Calculated properties

[transition-state theory on rev-vdW-DF2//r2SCAN+rVV10] bare ruthenium(0001), (2,4-dimethylpentadienyl)(ethylcyclopentadienyl)ruthenium adsorbed on a full inhibitor layer of (dimethylamino)trimethylsilane (bound by SiMe3(NMe2) → SiC5H14N* + ½ H2; 1.9 per nm²), less one molecule per cell,, in-plane cell area 1.57 nm² (remark: not checked against measurements; with estimated vibrations): Arrhenius activation energy of molecular desorption (250 °C) = 0.98 eV, log10 of the rate constant of molecular desorption in s⁻¹ (150 °C) = 7.2, log10 of the rate constant of molecular desorption in s⁻¹ (250 °C) = 9.4, log10 of the rate constant of molecular desorption in s⁻¹ (350 °C) = 10.9
[transition-state theory on r2SCAN+rVV10] a-Al2O3 with an OH site density of 7.2 sites/nm², WCl5 adsorbed, in-plane cell area 1.11 nm² (remark: not checked against measurements; includes a surface proton's move; one patch of a glass that a learned potential made; the adsorbed molecule has a nearly broken bond; the slab has a lower form): Arrhenius activation energy of molecular desorption (250 °C) = 2.14 eV, log10 of the prefactor of molecular desorption in s⁻¹ (250 °C) = 18.9, log10 of the rate constant of molecular desorption in s⁻¹ (150 °C) = -6.6, log10 of the rate constant of molecular desorption in s⁻¹ (250 °C) = -1.7, log10 of the rate constant of molecular desorption in s⁻¹ (350 °C) = 1.6, log10 of the rate constant of molecular desorption in s⁻¹ (450 °C) = 3.9
[transition-state theory on HSE06-D3(BJ)//r2SCAN+rVV10] amorphous HfO2 with 6.7 OH per nm², (tert-butyl)phosphine adsorbed, 1.19 nm² cell (remark: not checked against measurements; one patch of a glass that a learned potential made): Arrhenius activation energy of molecular desorption (250 °C) = 1.11 eV, log10 of the rate constant of molecular desorption in s⁻¹ (150 °C) = 3.8, log10 of the rate constant of molecular desorption in s⁻¹ (250 °C) = 6.3, log10 of the rate constant of molecular desorption in s⁻¹ (350 °C) = 8.0, log10 of the rate constant of molecular desorption in s⁻¹ (450 °C) = 9.2
[transition-state theory on rev-vdW-DF2//r2SCAN+rVV10] bare W(110), MoCl5 adsorbed on a full inhibitor layer of p-toluidine (bound by toluidine → C7H8N* + ½ H2; 2.0 per nm²), 1.48 nm² cell (remark: not checked against measurements; each molecule is taken to wait as the bound ion; the adsorbed precursor is ionized, so this holds only at about one per cell; with estimated vibrations): Arrhenius activation energy of molecular desorption (400 °C) = 2.38 eV, log10 of the rate constant of molecular desorption in s⁻¹ (250 °C) = -6.1, log10 of the rate constant of molecular desorption in s⁻¹ (400 °C) = -1.0, log10 of the rate constant of molecular desorption in s⁻¹ (550 °C) = 2.3
[transition-state theory on HSE06-D3(BJ)//r2SCAN+rVV10] dehydrated amorphous SiO2 with 1.4 free OH groups per nm² and strained, exposed Si atoms, butanethiol adsorbed, in-plane cell area 1.45 nm² (remark: not checked against measurements; one patch of a glass that a learned potential made; the slab has a lower form): Arrhenius activation energy of molecular desorption (250 °C) = 1.15 eV, log10 of the rate constant of molecular desorption in s⁻¹ (150 °C) = 4.5, log10 of the rate constant of molecular desorption in s⁻¹ (250 °C) = 7.2, log10 of the rate constant of molecular desorption in s⁻¹ (350 °C) = 8.9, log10 of the rate constant of molecular desorption in s⁻¹ (450 °C) = 10.2
[transition-state theory on HSE06-D3(BJ)//r2SCAN+rVV10] monoclinic ZrO2(-111), hydroxylated (4.5 bridging OH per nm²), tricarbonyl(trimethylenemethane)ruthenium adsorbed on a full inhibitor layer of butanal (bound by butanal + H* → C4H9O*; 3.0 per nm²), in-plane cell area 1.33 nm² (remark: not checked against measurements; with estimated vibrations): Arrhenius activation energy of molecular desorption (250 °C) = 0.51 eV, log10 of the rate constant of molecular desorption in s⁻¹ (150 °C) = 11.5, log10 of the rate constant of molecular desorption in s⁻¹ (250 °C) = 12.6
[transition-state theory on ωB97M-V//r2SCAN+rVV10] a-Si3N4 with 4.3 NH2/nm² and 4.3 NH/nm², dimethylbis(methylcyclopentadienyl)hafnium adsorbed on a full inhibitor layer of acetylacetone (enol) (bound by Hacac + NH2* → C5H7O2* + NH3; 3.4 per nm²), in-plane cell area 1.16 nm² (remark: not checked against measurements; one patch of a glass that a learned potential made; the slab has a lower form; with estimated vibrations): Arrhenius activation energy of molecular desorption (250 °C) = 0.77 eV, log10 of the rate constant of molecular desorption in s⁻¹ (150 °C) = 9.2, log10 of the rate constant of molecular desorption in s⁻¹ (250 °C) = 10.9, log10 of the rate constant of molecular desorption in s⁻¹ (350 °C) = 12.1
[transition-state theory on optB88-vdW//r2SCAN+rVV10] bare TiN(100), tetrakis(dimethylamido)hafnium adsorbed on a full inhibitor layer of acetic acid (bound by AcOH → C2H3O2* + ½ H2; 5.6 per nm²), less one molecule per cell,, 1.78 nm² cell (remark: not checked against measurements; its electronic state is in doubt; with estimated vibrations): Arrhenius activation energy of molecular desorption (250 °C) = 1.29 eV, log10 of the rate constant of molecular desorption in s⁻¹ (150 °C) = 3.7, log10 of the rate constant of molecular desorption in s⁻¹ (250 °C) = 6.6, log10 of the rate constant of molecular desorption in s⁻¹ (350 °C) = 8.6
[transition-state theory on ωB97M-V//r2SCAN+rVV10] a-TiO2 with an OH site density of 4.1 sites/nm², ethanol adsorbed, in-plane cell area 1.46 nm² (remark: not checked against measurements; one patch of a glass that a learned potential made): Arrhenius activation energy of molecular desorption (250 °C) = 1.09 eV, log10 of the rate constant of molecular desorption in s⁻¹ (150 °C) = 4.7, log10 of the rate constant of molecular desorption in s⁻¹ (250 °C) = 7.2, log10 of the rate constant of molecular desorption in s⁻¹ (350 °C) = 8.8, log10 of the rate constant of molecular desorption in s⁻¹ (450 °C) = 10.0
[transition-state theory on optB88-vdW//r2SCAN+rVV10] bare molybdenum(110), Mo(C6H6)2 adsorbed on a full inhibitor layer of (dimethylamino)trimethylsilane (bound by SiMe3(NMe2) → SiC5H14N* + ½ H2; 2.0 per nm²), less one molecule per cell,, in-plane cell area 1.54 nm² (remark: not checked against measurements; a structure isn't fully relaxed; with estimated vibrations): Arrhenius activation energy of molecular desorption (250 °C) = 2.95 eV, log10 of the rate constant of molecular desorption in s⁻¹ (150 °C) = -17.4, log10 of the rate constant of molecular desorption in s⁻¹ (250 °C) = -10.7, log10 of the rate constant of molecular desorption in s⁻¹ (350 °C) = -6.1